First-principles data

PBEsol run on Bi segregated to the coincidence interface between Cu(001) and TiN(001), area per solute 0.83 nm², supercell with 13:9 surface cells, rotation angle 33.7°, in-plane strains in TiN of 1.5% and 1.5% (remark: not checked against measurements; an idealized interface, with no sites tried inside the TiN) finished: solute binding energy at the most stable site relative to a substitutional site in bulk Cu, negative if bound = -1.34 eV
HSE06 run on HfO2 in Pca21, La on Hf's site next to Ta on Hf's site, charge -3, spin 1/2, about C1 symmetry, nucleus: Hf with 7 O at 2.07 to 2.50 Å, 3.05 Å from the atom with the most spin (remark: hardly checked against measurements for such a metal; the electron may be partly the host's own; the isotropic part lacks core polarization) finished: ¹⁷⁷Hf isotropic hyperfine parameter a_iso = 30.2 MHz, dipolar ¹⁷⁷Hf hyperfine coupling constant T (A∥ = a_iso + 2T) = 4.30 MHz
r2SCAN ΔSCF run on amorphous In-Ga-Zn-O (In:Ga:Zn = 4:1:1), O atom (neighbours In at 2.19 Å (which has 6 O), In at 2.21 Å (4 O), In at 2.23 Å (6 O), In at 2.23 Å (6 O); 2.85 Å from the defect) at interstitial H (charge -1; as H on metal; nearest metals In at 1.8 Å, In at 3.1 Å, In at 3.4 Å, In at 3.5 Å and In at 3.5 Å) (remark: not checked against measurements; a learned potential made the glass; usually not the lowest form at this charge; without the cell's charged background, about 0.2 eV higher per unit of positive charge) finished: O 1s XPS binding energy shift vs. the mean over O atoms in the defect-free film = -0.43 eV
optB88-vdW//rev-vdW-DF2 run on Al(Me-amd)(C2H5)2 adsorbed on Al/Cu-terminated η2-CuAl(001) (axes b < c < a), Me-amd: N,N'-dimethylacetamidinate (remark: the same calculation in rev-vdW-DF2 missed its lab check on binding energies) finished: harmonic ΔG_ads at 200 °C, 10 Pa = -0.35 eV, harmonic ΔG_ads at 300 °C, 10 Pa = 0.02 eV, harmonic ΔG_ads at 400 °C, 10 Pa = 0.38 eV
HSE06 ΔSCF on r2SCAN+rVV10 geometries run on monoclinic ZrO2(001) hydroxylated to 7.5 bridged OH groups/nm², C atom (in C7H12HfNO; bonded to 3 H and N; one of 2 alike) of the adsorbed product of the step O-Hf(C5H5)(NMe2)2* + H2O → O-Hf(C5H5)(NMe2)(OH)* + HNMe2 (earlier: HfCp(NMe2)3 binds at O-H and loses NMe2 as HNMe2), adsorbed at an areal density of 0.93/nm² (remark: its lab check passed, but had no case like this; the product may have lower forms) finished: binding energy Eb of the carbon 1s level with respect to the vacuum level of the surface without adsorbates (calibrated to one measured line) = 290.32 eV
r2SCAN+rVV10 run on restructured α-cristobalite-phase SiO2(101) with NH2 present, after adsorbing 3.7 HCl per square nanometre, 1.63 nm² supercell (remark: the surface is metastable, as it has a lower form) finished: Q_Bader (mean) of added H bound to 1 N = 0.50 e, average H–N distance for added H with 1 bonded N neighbours = 1.052 Å
r2SCAN+rVV10 run on antipolar Pbca-Hf0.5Zr0.5O2 with 12.5% of the host cations replaced by yttrium and 3.12% of the oxygen sites left vacant to compensate, epitaxially strained to the (001) plane of the polar phase at 0% biaxial strain, in its own lowest-energy orientation, single Hf14Zr14Y4O62 SQS finished: volume per cation = 34.17 Å^3, average in-plane stress (positive = tensile, negative = compressive) = 0.6 GPa
HSE06 ΔSCF run on amorphous InGaZnO4 with an amorphous SiO2 overlayer, added O atom (bonded to 2 Zn at 1.93 to 2.05 Å and 2 In at 2.13 to 2.23 Å; 6.2 Å into the amorphous InGaZnO4 from the interface) at interstitial O (charge 0; 6.2 Å into the amorphous InGaZnO4 from the interface) in a stack (remark: atoms' shifts narrowly missed their lab check; one small model of the interface; includes a wider rearrangement of the stack; atoms move off their sites) finished: O 1s XPS peak shift toward higher binding energy from the average position inside the amorphous InGaZnO4 before the defect is introduced = -0.50 eV
HSE06 on r2SCAN geometries run on amorphous gallium-zinc oxide (2:1 Ga:Zn), Zn atom (bonded to 4 O; to 3 O without the defect; 3.77 Å from the defect) at an O vacancy holding one H (charge -1; as H on metal; the missing O was bonded to 2 Ga and 1 Zn; nearest metals Ga at 1.4 Å, Zn at 1.8 Å, Ga at 2.2 Å, Ga at 3.1 Å and Ga at 3.2 Å) (remark: such values missed their lab check; a learned potential made the glass; metals trap two of the electrons) finished: ⁶⁷Zn quadrupolar coupling constant C_Q = -29.3 MHz
RPBE//rev-vdW-DF2 run on CCCH2CH2CH(O)CO(ads) on Ir(100) (remark: the same calculation in rev-vdW-DF2 missed its lab check) finished: formation energy taking CH4(g), H2O(g) and H2(g) as reference states = 8.26 eV
rev-vdW-DF2 run on reaction Ti(CH3)2(NH3)Cp2* → Ti(CH3)2Cp2* + NH3* on N/Ti-terminated TiN(100) (remark: this method missed its lab check) finished: activation barrier relative to the adsorbed reactant = 0.67 eV
HSE06 ΔSCF on r2SCAN+rVV10 geometries run on bixbyite-phase In2O3(111) after hydroxylation, with 3.4 OH/nm² in bridging positions, C atom (in C3H9Si; bonded to 3 H and Si; one of 3 alike) of reacted SiMe3Cl (split into C3H9Si (on O) and Cl (on In)), adsorbed at an areal density of 0.56/nm² (remark: not checked against measurements; other products may be lower) finished: C 1s XPS chemical shift vs. C bonded to 3 H and one Si in gas-phase TMCS = -2.28 eV
HSE06 run on amorphous indium zinc oxide (In:Zn = 1:5 in atomic ratio) with interstitial hydrogen (remark: a learned potential made the glass; not checked against measurements) finished: site-to-site standard deviation of the minimum single-hop proton migration barrier to another O, q = +1 = 0.24 eV
HSE06 band edges on the r2SCAN+rVV10 line-up run on a shorted capacitor of polar (Pca21) HfO2 (111) between Ru(0001) electrodes, 6 cation planes thick, hcp Ru strained to fit the film, abrupt single-domain model, polarization counted from cubic fluorite, with 1 O added for each outermost cation at its top interface, polarized away from the top interface (remark: this method missed its lab check) finished: conduction-band offset from the electrode Fermi level (P away from the interface) = 3.43 eV, electron Schottky barrier height with polarization pointing toward the interface = 2.75 eV, hole SBH at the interface on the tail side of the polarization vector = 2.62 eV, hole barrier Φh at the interface with positive bound polarization charge = 3.30 eV
r2SCAN+rVV10 run on β-Si3N4(0001) with 6.0 NH2/nm² and 6.0 NH/nm², gain peak (mostly the C-C stretch of CH bonded to two C) in the infrared difference spectrum (after less before, reacting groups only, field normal to the surface, 20 cm-1 line width) of the step N-H* + SiPh(OMe)3 → N-SiPh(OMe)2* + MeOH, 1.5 nm² surface cell (remark: such values missed their lab check in r2SCAN+rVV10; the product may have lower forms) finished: harmonic vibrational frequency = 1139 1/cm
transition-state theory with Eckart tunneling on ωB97M-V//ωB97X-D3(BJ) run on bimolecular gas-phase exchange GeH4 + BCl3 → GeH3Cl + BHCl2 (remark: not checked against measurements) finished: log10 k at 100 °C (high-pressure limit, k in cm³ molecule⁻¹ s⁻¹) = -28.1, log10 k at 200 °C (high-pressure limit, k in cm³ molecule⁻¹ s⁻¹) = -24.8, log10 k at 300 °C (high-pressure limit, k in cm³ molecule⁻¹ s⁻¹) = -22.7, log10 k at 400 °C (high-pressure limit, k in cm³ molecule⁻¹ s⁻¹) = -21.1
r2SCAN run on amorphous In-Ga-Zn-O (In:Ga:Zn = 10:1:1), O atom (bonded to 4 In; 2.99 Å from the defect) at an O vacancy holding one H (charge -1; as H on metal; the missing O was bonded to 2 In and 1 Ga; nearest metals In at 1.6 Å, In at 2.1 Å, Ga at 2.4 Å, Zn at 3.6 Å and In at 3.9 Å) (remark: such values missed their lab check; a learned potential made the glass; it may ionize in a larger cell; metals trap two of the electrons, and in HSE06 such forms are almost never as stable as charge +1) finished: ¹⁷O quadrupole coupling C_Q (eQV_zz/h) = -3.16 MHz, EFG tensor asymmetry = 0.38
LDA run on single-layer Ga2O3 with an α-In2Se3-type structure, in a form that is polar, but stacked as AbBaC, on its own relaxed lattice (remark: not checked against measurements) finished: relative energy with respect to the polar structure = 3.72 meV per 5-atom cell
PBEsol at r2SCAN's lattice run on indium phosphide (InP), S-on-P substitution next to a N-on-P substitution, charge +1, Cs symmetry, local vibrational mode: the 2nd highest of 3 finished: harmonic frequency calculated in the 64-atom host supercell with one k-point = 420 1/cm
harmonic transition-state theory on r2SCAN+rVV10//rev-vdW-DF2 run on reaction HI* → H* + I* on Mo(110) precovered with 1.1 PhMe per nm², supercell area of 1.75 nm² (remark: the same calculation in rev-vdW-DF2 missed its lab check on clean surfaces' barriers) finished: log10(kf/s⁻¹) at 200 °C = 12.8, log10(kf/s⁻¹) at 300 °C = 12.9, log10(kf/s⁻¹) at 400 °C = 12.9, log10(k_rev/s⁻¹) at 300 °C, per site at unit coverages = -10.9
r2SCAN run on vanadium aluminum carbide (V2AlC) in P63/mmc, no. 194, Re-on-Al substitution (remark: not checked against measurements) finished: heat of solution of rhenium (references: bulk Re and bulk Al) = 0.96 eV
HSE06 band edges on the r2SCAN+rVV10 line-up run on parallel-plate capacitor of wurtzite-type Al0.67Sc0.33N(0001) with both Mo(110) plates grounded, 8 cation planes thick, ordered alloy with zigzag chains of the rarer cation, bcc Mo strained to fit the film, abrupt single-domain model, with Ru in place of the metal of the electrode's first plane at its top interface, polarized toward the top interface (remark: this method missed its lab check; an electrode reconstructed) finished: conduction-band offset from the electrode Fermi level (P away from the interface) = 1.39 eV, electron Schottky barrier height with polarization pointing toward the interface = 1.64 eV, hole SBH at the interface on the tail side of the polarization vector = 2.86 eV, hole barrier Φh at the interface with positive bound polarization charge = 2.61 eV
LAK with a full core hole on r2SCAN geometries run on amorphous In-Ga-Zn oxide (In:Ga:Zn = 1:1:2), O atom (neighbours Ga at 1.86 Å (which has 4 O), Zn at 1.94 Å (4 O), Zn at 2.01 Å (4 O), In at 2.32 Å (6 O)), defect-free, quenched sample 7, 1 eV broadening, energy scale calibrated to ZnO's measured peak (remark: not checked against measurements; a learned potential made the glass) finished: O K-edge σ_abs at peak 1 of 2 = 1.15 Mb, O K-edge XAS intensity at the top of peak 2 of 2 (as a cross section) = 1.12 Mb
r2SCAN ΔSCF run on m-phase HfO2(001) film between TiN(111) contacts, O atom (bonded to 3 Hf at 2.01 to 2.12 Å; 2.4 Å from the defect's centre; 3.2 Å into the monoclinic HfO2(001) from the electrode's outer plane) at interstitial H (0.9 Å outside the electrode's outer plane) in a stack (remark: atoms' shifts narrowly missed their lab check; one small model of the interface; the oxide's binding energies are probably too high) finished: Fermi-level-referenced O 1s binding energy (calibrated with one measured line) = 531.29 eV
r2SCAN run on Sn at the [0001] Σ13 (31-40) symmetric tilt grain boundary in hcp Ru, Ru substitutional site, 0.7 Å off the boundary plane, 1 solute/0.83 nm² (remark: this method missed its lab check) finished: solute segregation energy, referenced to a substitutional site in bulk Ru (negative values favour segregation) = -0.69 eV
HISS run on sulfur on the oxygen site near the a-HfO2/1L-WS2 interface, 6.0 Å into the amorphous HfO2 from interface 1, at a site bonded to 3 Hf, Fermi level at the VBM of monolayer WS2, against orthorhombic S8 and O2 molecules (remark: one site in one model; not checked against measurements) finished: ΔEf, charge state +2 = 2.27 eV, ΔEf, charge state +1 = 3.60 eV, ΔEf, charge state 0 = 3.67 eV
LAK ΔSCF on r2SCAN geometries run on amorphous gallium-zinc oxide (1:5 Ga:Zn), O atom (neighbours Zn at 1.89 Å (which has 4 O), Zn at 1.89 Å (4 O), Zn at 1.94 Å (4 O); 2.55 Å from the defect) at interstitial H (charge -1; as H on metal; nearest metals Zn at 1.6 Å, Zn at 1.7 Å, Zn at 2.4 Å, Zn at 2.4 Å and Zn at 3.0 Å) (remark: not checked against measurements; a learned potential made the glass; usually not the lowest form at this charge; without the cell's charged background, about 0.2 eV higher per unit of positive charge) finished: O 1s XPS binding energy shift vs. the mean over O atoms in the defect-free film = -1.03 eV
DD-r2SCAN run on Ge, H interstitial next to a substitutional Si dopant, most stable geometry for each charge state finished: lowest principal value of the force dipole tensor at defect charge q = -1, Fermi level at the top of the valence band (positive when it dilates the crystal) = -0.7 eV, intermediate principal value of the elastic dipole tensor (positive = expansive) for charge state -1, Fermi level at the VBM = 0.8 eV, largest principal value of the elastic dipole tensor in charge state -1 with the Fermi level at the VBM (positive for lattice expansion) = 0.8 eV
r2SCAN+rVV10//rev-vdW-DF2 run on MoCl5 adsorbate on the Si termination of Mo3Si(110) with an existing CH3 adlayer (5.9 CH3 nm⁻²), supercell area of 1.35 nm² (remark: the same calculation in rev-vdW-DF2 missed its lab check on clean surfaces; the layer rearranges into a higher form than its reference, and a lower one may exist) finished: binding energy to the surface (negative if bound) = -2.71 eV
ωB97X-D3(BJ) run on bimolecular gas-phase exchange MoOF4 + TiCl4 → MoOClF3 + TiCl3F finished: TS entropy at 298 K and 1 bar relative to the separated reactants, singlet path = -157.1 J/(mol K), change in zero-point energy from the separated reactants to the singlet-path transition state = 2.0 kJ/mol
r2SCAN run on HfSiO4 in I41/amd, N on O's site, net spin 0 μB at charge +1 and 1 μB at charge 0 (remark: one charge is never the lowest (negative U); the same atoms are lower as another defect; the spin is unsure; a lower electronic state was found; such values missed their lab check) finished: E_rel (q = +1, from the q = 0 geometry) = 1.25 eV, E_rel (q = 0, from the q = +1 geometry) = 4.63 eV
r2SCAN run on cubic Sc2O3 in Ia-3, no. 206, Sr-on-Sc substitution, Wyckoff 8a site, 6-fold coordinated by O, mean neighbour distance 2.12 Å finished: Bader charge of the Sr atom in charge state +1 = 1.57 e, Bader charge of the Sr atom in charge state -1 = 1.55 e